First-principles data

crystal, symmetry, case, theory, remark, result
diffusion of the interstitial F along the Σ3 (111)[1-10] symmetric tilt grain boundary in CsCl-type RuAl, -, -, r²SCAN, not checked against measurements, "barrier height for diffusive migration along [1-10] 1.57 eV; barrier height for diffusive migration along [11-2] 1.57 eV; lowest-direction migration energy relative to bulk 1.45 eV; migration barrier in the easiest direction minus the bulk's, plus the segregation energy -0.94 eV"
prereaction complex for the ligand exchange TaH3(CH3O)2(g) + BH3(g) → TaH4(CH3O)(g) + BH2OCH3(g), -, spin singlet, r²SCAN-D4//ωB97X-D3(BJ), not checked against measurements, relative enthalpy ΔH at 298 K (isolated reactants taken as zero) -185.8 kJ/mol
Mo, #229, "Al_Mo–P_Mo defect pair, 108-site supercell, r = 2.90 Å, lattice-site spacing 2.73 Å, no neighbours of the host in common", r²SCAN, -, shortest phosphorus-molybdenum distance 2.59 Å; off-center displacement of P 0.15 Å
Ir substituting for one Si atom at a depth of 2.3 Å in Mo/Si-terminated tetragonal MoSi2(110), -, -, r²SCAN+rVV10 on rescaled rev-vdW-DF2 geometries, the same calculation in rev-vdW-DF2 missed its lab check on pure metals, "ΔE_sub (Ir from Ir(s), Si to Si(s)) 2.50 eV; energy of segregation from the corresponding site 4.5 Å deep to this site (negative if favorable) -0.61 eV"